DFT results

Within DFT (PBE), La5Zn14 (space group Cmmm) is found to have a magnetization M of 0.0 μ_B/atom.